{"compound": "V_O defect in the TiN(001)–a-ZrO2–TiN(001) sandwich", "system": "6.0 Å from the electrode's outer plane at interface 1, in the amorphous ZrO2, at a site bonded to 3 Zr, 8.6×10¹³ per cm²", "method": "LAK", "remark": "one site in one model; only metastable here", "number of electrons transferred from the defect to the electrode (Bader)": 0.66}
{"compound": "electron-impact ion-pair formation from gas-phase SnClBr giving SnCl⁺ and Br⁻", "method": "ωB97M-V//ωB97X-D3(BJ)", "remark": "not checked against measurements", "thermodynamic threshold (T = 0 K) [eV]": 7.20}
{"compound": "Mo5Si3", "space_group": "I4/mcm", "system": "migration of a lattice Si atom into a neighboring V_Si site, 3.33 Å jump with fractional vector 0.17, -0.17, -0.5, from the 8h Si site to an equivalent one", "method": "PBEsol", "remark": "not checked against measurements", "migration barrier [eV]": 3.02}
{"compound": "gas-phase reaction BiH3 → BiH + H2", "method": "PBE0-D3(BJ)", "remark": "not checked against measurements; the products need a change of spin", "one-step activation enthalpy at 298 K [kJ mol⁻¹]": 104.3, "one-step activation entropy at 298 K and 1 bar [J/(mol K)]": 8}